AuPt₃ZrLu (Cm, monoclinic); PBEsol (remark: doubtful: it includes the strain energy of another functional's geometry); E_f -0.94 eV per atom
NbTa₂N₃ (P-6, hexagonal); PBEsol; DOS near E_F (about ±0.4 eV) 0.127 states/eV per atom
IrMn₃(0001) surface (P6₃/mmc, hexagonal), 4.0 Å thick; r2SCAN (remark: doubtful); work function φ 5.10 eV
FeCo(010) surface (Cmmm, orthorhombic), 4.0 Å thick; PET-OMat-S (machine-learned potential); surface energy per unit area 2.28 J/m^2
HCdOCl (P63mc); r2SCAN; a 3.695 Å; unit-cell edge length c 10.26 Å; vs lab value: a = 3.67, c = 10.29 Å (E0_3 type)
CdPbTe₂ (R3m, rhombohedral), two-dimensional crystal, 2 monolayers; PBE+D3(BJ) (remark: doubtful); electron affinity χ 4.66 eV
GaInN₂(11-20) surface (P3m1, trigonal), 8.4 Å thick; HSE06@PBE; electron affinity χ 4.45 eV
tungsten mononitride(10-10) surface (P6₃mc, hexagonal), 7.5 Å thick; PBE; DOS near E_F (about ±0.4 eV) 0.566 states/eV per atom
Ti₂SiGe (C2/m, monoclinic), neutral titanium antisite on the germanium site, biaxially strained by +2.4% in the (001) plane (ordered-cell indices), supercell of 36 atoms; r2SCAN; DOS near E_F (about ±0.4 eV) 0.636 states/eV per atom
C54 titanium disilicide(010) surface (Fddd, orthorhombic), 6.2 Å thick; LDA; work function φ 4.92 eV; vs lab value: TiSi2 (Fddd): work function = 4 eV
MoTe2 (P21/m), sheet, 3 layers; r2SCAN; DOS near E_F (about ±0.2 eV) 0.272 states/eV per atom
Pd₂Co₃(110) surface (I4/mmm, tetragonal), 3.7 Å thick; PBE; work function φ 4.60 eV
iron diantimonide(010) surface (Pnnm, orthorhombic), 12.9 Å thick; PBEsol (remark: doubtful); work function φ 4.69 eV
ZnHg₂Te₃ (C2, monoclinic), aluminum incorporated on the mercury sublattice, substituted fraction x = 1/8; r2SCAN; substitution energy E_sub 0.16 eV
TiSn3S7Se, neutral Se-on-S antisite (site 3 of 5) in a sheet, 36-atom cell; r2SCAN; z_max − z_min of the atomic positions 3.111 Å; average nearest-neighbor outward relaxation at the defect site 0.005 Å; maximum host-atom displacement 0.037 Å
AlGaInAs₃(11-20) surface (P3m1, trigonal), 4.2 Å thick; HSE06@PBE; electron affinity χ 3.38 eV